rev-vdW-DF2 predicts that near-surface diffusion of atomic B into the Ir(111) slab (1.7 × 10¹⁴ B atoms/cm², from the preferred adsorption site to the preferred site up to 2.15 Å below the surface) (remark: not checked against measurements) has a rate prefactor (300 °C) of 7.9e+12 s⁻¹.